With PBE+D3(BJ), we obtain for CdHgSeTe in P3m1, no. 156 a volume per atom of 32.4 Å³/atom.
With SCAN, we obtain for TaVSe5 in I4mm, no. 107 a net magnetic moment μ of 0.12 μ_B/atom.
Calculations on Ba3HfTi2O9 in P4mm, no. 99 (-3% uniaxial strain along [001]) with DFT-PBE yield an average electron effective mass of 0.68 m_0.
With DFT-PBE, we obtain for Re4S4SeTe3 in Pm, no. 6 (remark: doubtful: it includes the strain energy of another functional's geometry) an enthalpy of formation of -0.16 eV atom⁻¹.
With PET-OMAD-S (machine-learned potential), we obtain for rutile TiO2 in P42/mnm (-1% uniaxial strain along [001]) a strain energy of 1.223 meV per atom and a σ (uniaxial, tension positive) of -3.732 GPa.
With WC, we obtain for InGa5P3As3 in P3m1, no. 156 (at 4.5 GPa) an orientationally averaged effective hole mass (harmonic average) of 0.139 m_0.
Calculations on Fe4CoPt5 in P4/mmm (-0.75% uniaxial strain along [100]) with DFT-PBEsol yield a lattice constant c of 18.69 Å, a ρ of 15.72 g/cm³, a mean nearest-neighbour distance of 2.648 Å, a shortest Pt–neighbor distance in the first coordination shell of 2.631 Å, a d_max from Pt to its first coordination shell of 2.676 Å and a mean transverse strain ε_trans of 0.187 %.
With HSE06@PBE, we obtain for GeSi3O8 in P2/m a theoretical band-gap energy of 5.52 eV.
Calculations on TiSnS4 in Cm, no. 8 with r2SCAN+D3(BJ) yield a shortest S–neighbor distance in the first coordination shell of 2.428 Å and a d_max from S to its first coordination shell of 2.610 Å.
With DFT-PBE, we obtain for Ta2WSi6 in C222 an average DOS within approximately ±0.2 eV of the Fermi level of 0.293 states/eV per atom.
Measurements on unstrained SiC (6H, P63mc) find a band gap of 3.0 eV (300 K). Calculations on moissanite-6H (SiC) (+4.5% biaxial strain in the (0001) plane) with HSE06@PBE yield a theoretical band-gap energy of 2.63 eV.
With CHGNet 0.3.0 (machine-learned potential), we obtain for MgGa2S2Se2 in C2, no. 5 (+2.25% biaxial strain in the (001) plane) a strain energy of 3.345 meV per atom and a mean in-plane normal stress in the tension-positive convention of 0.870 GPa.
Calculations on Li2HfTa in Pmm2, no. 25 with DFT-PBEsol yield an average DOS within approximately ±0.2 eV of the Fermi level of 0.616 states/eV per atom and an average v_F of 4.563 10⁵ m/s.
With DFT (r2SCAN), we obtain for SrTi2ZrO6 in P4/mmm, no. 123 a volume per atom of 11.6 Å³/atom.
With DFT-PBE, we obtain for Hf4CN3 in Pm-3m, no. 221 a volume per atom of 12.0 Å³/atom.
Calculations on Pb5CdS6 in C2/m, no. 12 with DFT-PBEsol yield a volume per atom of 24.7 Å³/atom.
With PBE+D3(BJ), we obtain for ZnCu3O4 in P4mm a volume per atom of 11.8 Å³/atom.
With DFT-PBEsol, we obtain for RbKS3 in Cmc21, no. 36 (-3% uniaxial strain along [001]) a d_max from K to its first coordination shell of 3.683 Å and a mean transverse strain ε_trans of 0.722 %.
Calculations on HfTiSi2 in Pmc21 (-0.75% biaxial strain in the (001) plane) with CHGNet 0.3.0 (machine-learned potential) yield a volume per atom of 16.1 Å³/atom.
With RPBE, we obtain for Ga4PAs2Sb in Pmm2, no. 25 a theoretical smallest valence-to-conduction band gap at the same k-point of 0.441 eV.
With DFT-PBE, we obtain for MnFe2CoNi8 in P4/mmm (-4.5% uniaxial strain along [001]) a theoretical band-gap energy of 0.00 eV.
Calculations on diamond-cubic Ge in Fd-3m, no. 227 with DFT-PBE yield an average DOS within approximately ±0.2 eV of the Fermi level of 0.025 states/eV per atom.
Calculations on BCT-ZnO (+1% biaxial strain in the (001) plane) with PW91 yield a strain energy of 0.701 meV per atom and a mean in-plane normal stress in the tension-positive convention of 1.069 GPa.
With DFT-PBEsol, we obtain for Sr2ZrHfO6 in P4mm, no. 99 (remark: doubtful) an orientationally averaged effective hole mass (harmonic average) of 1.348 m_0.